Computed values

substitutionally doped 2H-WSe$_2$ (P63/mmc, F on Se, site fraction 6.25%, N_F = 2.0×10²¹ cm⁻³), bulk layered crystal, periodic array of neutral dopants, at the undoped r2SCAN+rVV10 lattice, site symmetry m, no spin-orbit coupling by HSE06 on r²SCAN+rVV10 geometries (remark: not checked against measurements; another form is close in energy, and other methods may prefer it) -> proportion of the CBM wavefunction residing on F 1.9 %, CBM exchange splitting ΔE$_{ex}$ (minority − majority) -0.008 eV